Task: estimate the r2SCAN with semicore states result for an O atom (bonded to 2 In and 2 Zn at 1.96 to 2.21 Å) in amorphous InZnO_x (In/Zn = 1/3) (quenched, defect-free, sample ID 5) (remark: such values missed their lab check; a learned potential made the glass).
Answer: ¹⁷O NMR quadrupolar coupling parameter C_Q -2.10 MHz

Task: estimate the LAK on r2SCAN geometries result for an O atom (bonded to 1 In, 1 Ga and 2 Zn at 1.81 to 2.31 Å) in amorphous oxide with a metal composition of In:Ga:Zn = 2:1:3 (quenched, defect-free, sample ID 7) (remark: such values missed their lab check; a learned potential made the glass).
Answer: ¹⁷O NMR quadrupolar coupling parameter C_Q 3.10 MHz

Q: What does LAK on r2SCAN geometries give for an O atom (bonded to 3 Ga at 1.86 to 2.00 Å) in amorphous InGaO_x (In/Ga = 1/2) (quenched, defect-free, sample ID 6) (remark: such values missed their lab check; a learned potential made the glass)?
A: The ¹⁷O NMR quadrupolar coupling parameter C_Q is 5.34 MHz.

Q: What does HSE06 on r2SCAN geometries give for an O atom (bonded to 4 Zn; 3.83 Å from the defect) at interstitial H (charge -1; as H on metal; nearest metals Zn at 1.6 Å, Zn at 1.6 Å, Ga at 3.0 Å, Zn at 3.5 Å and Zn at 3.6 Å) in amorphous GaZnO_x (Ga/Zn = 1/2) (remark: such values missed their lab check; a learned potential made the glass; usually not the lowest form at this charge; includes a lasting rearrangement of the glass)?
A: The ¹⁷O NMR quadrupolar coupling parameter C_Q is 1.13 MHz.

Q: What does LAK on r2SCAN geometries give for an O atom (bonded to 3 Ga; 2.29 Å from the defect) at an O vacancy holding one H (charge +1; as H on metal; the missing O was bonded to 3 Ga; nearest metals Ga at 1.6 Å, Ga at 2.8 Å, Ga at 3.0 Å, Ga at 3.1 Å and Ga at 3.3 Å) in amorphous Ga2O3 (remark: such values missed their lab check; a learned potential made the glass)?
A: The ¹⁷O NMR quadrupolar coupling parameter C_Q is 6.10 MHz.

Task: estimate the LAK on r2SCAN geometries result for an O atom (bonded to 3 Ga; 2.46 Å from the defect) at interstitial H (charge -1; as H on metal; nearest metals Ga at 1.6 Å, Ga at 1.7 Å, Ga at 2.7 Å, Ga at 3.1 Å and Ga at 3.1 Å) in amorphous InGaO_x (In/Ga = 1/5) (remark: such values missed their lab check; a learned potential made the glass; usually not the lowest form at this charge).
Answer: ¹⁷O NMR quadrupolar coupling parameter C_Q 4.38 MHz

Q: What does HSE06 on r2SCAN geometries give for an O atom (bonded to 3 Ga; 3.90 Å from the defect) at interstitial H (charge +1; as a hydroxyl; nearest metals Ga at 2.4 Å, Ga at 2.5 Å, Ga at 2.5 Å, Zn at 3.0 Å and Ga at 3.1 Å) in amorphous GaZnO_x (Ga/Zn = 5/1) (remark: such values missed their lab check; a learned potential made the glass)?
A: The ¹⁷O NMR quadrupolar coupling parameter C_Q is 6.30 MHz.

Task: estimate the r2SCAN result for an O atom (bonded to 2 In and 1 Ga; 2.73 Å from the defect) at an O vacancy (charge +2; the missing O was bonded to 3 In; nearest metals In at 2.5 Å, In at 2.6 Å, In at 2.9 Å, Ga at 3.1 Å and In at 3.2 Å) in amorphous InGaO_x (In/Ga = 3/1) (remark: such values missed their lab check; a learned potential made the glass; includes a lasting rearrangement of the glass).
Answer: ¹⁷O NMR quadrupolar coupling parameter C_Q 5.94 MHz and EFG asymmetry parameter η 0.06

Q: What does LAK on r2SCAN geometries give for an O atom (bonded to 4 In at 2.06 to 2.63 Å) in amorphous In-Zn oxide (In:Zn = 5:1) (defect-free, quenched sample 3) (remark: such values missed their lab check; a learned potential made the glass)?
A: The ¹⁷O NMR quadrupolar coupling parameter C_Q is 1.52 MHz.

Q: What does LAK on r2SCAN geometries give for an O atom (bonded to 2 In, 1 Ga and 1 Zn; 3.08 Å from the defect) at an O vacancy (charge +2; the missing O was bonded to 2 In, 1 Ga and 1 Zn; nearest metals In at 2.3 Å, In at 2.3 Å, Ga at 2.3 Å, Zn at 2.4 Å and Ga at 3.6 Å) in amorphous oxide with a metal composition of In:Ga:Zn = 3:2:1 (remark: such values missed their lab check; a learned potential made the glass; includes a lasting rearrangement of the glass)?
A: The ¹⁷O NMR quadrupolar coupling parameter C_Q is -2.87 MHz.

Task: estimate the HSE06 on r2SCAN geometries result for an O atom (bonded to 2 In and 2 Ga; 2.93 Å from the defect) at an O vacancy holding two H (charge +2; as one H on metal and a hydroxyl; the missing O was bonded to 2 In and 2 Ga; nearest metals Ga at 1.9 Å, In at 2.2 Å, In at 2.3 Å, Ga at 3.3 Å and Ga at 3.5 Å) in amorphous InGaO_x (In/Ga = 2/1) (remark: such values missed their lab check; a learned potential made the glass).
Answer: ¹⁷O NMR quadrupolar coupling parameter C_Q 1.75 MHz

Q: What does r2SCAN give for an O atom (bonded to 1 Ga and 2 Zn; 3.45 Å from the defect) at interstitial H (charge -1; as H on metal; nearest metals Zn at 1.6 Å, Zn at 1.8 Å, Ga at 2.9 Å, Zn at 3.2 Å and Zn at 3.3 Å) in amorphous GaZnO_x (Ga/Zn = 1/1) (remark: such values missed their lab check; a learned potential made the glass; usually not the lowest form at this charge)?
A: The ¹⁷O NMR quadrupolar coupling parameter C_Q is 4.20 MHz and the EFG asymmetry parameter η is 0.45.

Q: What does LAK on r2SCAN geometries give for an O atom (bonded to 2 Ga and 2 Zn at 1.84 to 2.16 Å) in amorphous oxide with a metal composition of In:Ga:Zn = 1:3:2 (quenched, defect-free, sample ID 6) (remark: such values missed their lab check; a learned potential made the glass)?
A: The ¹⁷O NMR quadrupolar coupling parameter C_Q is -2.63 MHz.

Q: What does HSE06 on r2SCAN geometries give for an O atom (bonded to 2 In and 1 Ga; 2.97 Å from the defect) at an O vacancy holding two H (charge 0; as two H on metals; the missing O was bonded to 2 In and 2 Ga; nearest metals Ga at 2.2 Å, In at 2.3 Å, In at 2.4 Å, Ga at 2.5 Å and In at 3.4 Å) in amorphous oxide with a metal composition of In:Ga:Zn = 2:3:1 (remark: such values missed their lab check; a learned potential made the glass)?
A: The ¹⁷O NMR quadrupolar coupling parameter C_Q is 4.64 MHz.

Task: estimate the r2SCAN result for an O atom (bonded to 1 In, 2 Ga and 1 Zn; 3.31 Å from the defect) at an O vacancy (charge +2; the missing O was bonded to 1 In, 2 Ga and 1 Zn; nearest metals In at 2.2 Å, Ga at 2.3 Å, Ga at 2.3 Å, Zn at 2.4 Å and Ga at 3.2 Å) in amorphous oxide with a metal composition of In:Ga:Zn = 1:2:1 (remark: such values missed their lab check; a learned potential made the glass; includes a lasting rearrangement of the glass).
Answer: ¹⁷O NMR quadrupolar coupling parameter C_Q 2.89 MHz and EFG asymmetry parameter η 0.49

Q: What does r2SCAN with semicore states give for an O atom (bonded to 1 In, 2 Ga and 1 Zn at 1.85 to 2.21 Å) in amorphous In-Ga-Zn oxide (In:Ga:Zn = 1:4:1) (defect-free, quenched sample 5) (remark: such values missed their lab check; a learned potential made the glass)?
A: The ¹⁷O NMR quadrupolar coupling parameter C_Q is 2.68 MHz.

Task: estimate the r2SCAN result for an O atom (bonded to 3 In and 1 Zn; 3.49 Å from the defect) at an O vacancy (charge +2; the missing O was bonded to 2 In and 1 Zn; nearest metals In at 2.3 Å, Zn at 2.4 Å, In at 2.6 Å, Zn at 2.9 Å and In at 3.1 Å) in amorphous oxide with a metal composition of In:Ga:Zn = 4:1:1 (remark: such values missed their lab check; a learned potential made the glass).
Answer: ¹⁷O NMR quadrupolar coupling parameter C_Q -0.88 MHz and EFG asymmetry parameter η 0.80

Q: What does HSE06 on r2SCAN geometries give for an O atom (bonded to 3 Ga; 3.12 Å from the defect) at an O vacancy (charge 0; the missing O was bonded to 1 In and 2 Ga; nearest metals Ga at 1.5 Å, In at 1.6 Å, Ga at 2.6 Å, Ga at 3.3 Å and In at 3.4 Å) in amorphous InGaO_x (In/Ga = 1/1) (remark: such values missed their lab check; a learned potential made the glass)?
A: The ¹⁷O NMR quadrupolar coupling parameter C_Q is 4.86 MHz.

Task: estimate the r2SCAN result for an O atom (bonded to 4 Zn; 3.76 Å from the defect) at an O vacancy holding two H (charge +2; as one H on metal and a hydroxyl; the missing O was bonded to 1 In and 3 Zn; nearest metals Zn at 1.7 Å, In at 1.9 Å, Zn at 2.2 Å, Zn at 2.7 Å and In at 3.3 Å) in amorphous InZnO_x (In/Zn = 1/2) (remark: such values missed their lab check; a learned potential made the glass).
Answer: ¹⁷O NMR quadrupolar coupling parameter C_Q 1.94 MHz and EFG asymmetry parameter η 0.45

Task: estimate the LAK on r2SCAN geometries result for an O atom (bonded to 5 Zn; to 4 Zn without the defect; 3.09 Å from the defect) at an O vacancy with one H 2.5 Å away (charge -1; as H on metal; the missing O was bonded to 1 Ga and 2 Zn; the metals nearest to the vacant site are Zn at 1.3 Å, Ga at 1.7 Å, Ga at 2.8 Å, Zn at 2.9 Å and Zn at 3.4 Å) in amorphous oxide with a metal composition of In:Ga:Zn = 1:3:6 (remark: such values missed their lab check; a learned potential made the glass; metals trap two of the electrons, and in HSE06 such forms are almost never as stable as charge +1).
Answer: ¹⁷O NMR quadrupolar coupling parameter C_Q -1.15 MHz

Task: estimate the LAK on r2SCAN geometries result for an O atom (bonded to 3 In and 1 Zn; 3.27 Å from the defect) at interstitial H (charge +1; as a hydroxyl; nearest metals Zn at 2.5 Å, In at 2.8 Å, In at 2.9 Å, In at 2.9 Å and In at 3.0 Å) in amorphous oxide with a metal composition of In:Ga:Zn = 10:1:1 (remark: such values missed their lab check; a learned potential made the glass).
Answer: ¹⁷O NMR quadrupolar coupling parameter C_Q 1.70 MHz

Q: What does LAK on r2SCAN geometries give for an O atom (bonded to 3 Ga; 3.26 Å from the defect) at an O vacancy (charge +2; the missing O was bonded to 2 Ga and 1 Zn; nearest metals Ga at 1.9 Å, Ga at 2.1 Å, Zn at 2.5 Å, Ga at 3.4 Å and Ga at 3.5 Å) in amorphous GaZnO_x (Ga/Zn = 2/1) (remark: such values missed their lab check; a learned potential made the glass)?
A: The ¹⁷O NMR quadrupolar coupling parameter C_Q is 4.74 MHz.

Q: What does LAK on r2SCAN geometries give for an O atom (bonded to 1 Ga and 3 Zn; 2.96 Å from the defect) at an O vacancy with one H 4.2 Å away (charge -1; as H on metal; the missing O was bonded to 1 In and 3 Zn; the metals nearest to the vacant site are Ga at 1.5 Å, In at 1.8 Å, Zn at 2.5 Å, Zn at 2.6 Å and Zn at 3.3 Å) in amorphous In-Ga-Zn oxide (In:Ga:Zn = 1:1:4) (remark: such values missed their lab check; a learned potential made the glass; metals trap two of the electrons, and in HSE06 such forms are almost never as stable as charge +1; the sign means little, as η is near 1)?
A: The ¹⁷O NMR quadrupolar coupling parameter C_Q is -2.88 MHz.

Task: estimate the r2SCAN result for an O atom (bonded to 3 In and 1 Ga; 2.42 Å from the defect) at an O vacancy holding two H (charge 0; as two H on metals; the missing O was bonded to 1 In and 2 Zn; nearest metals Zn at 2.0 Å, In at 2.0 Å, Zn at 2.3 Å, In at 3.2 Å and Ga at 3.5 Å) in amorphous In-Ga-Zn oxide (In:Ga:Zn = 3:1:2) (remark: such values missed their lab check; a learned potential made the glass).
Answer: ¹⁷O NMR quadrupolar coupling parameter C_Q -3.48 MHz and EFG asymmetry parameter η 0.48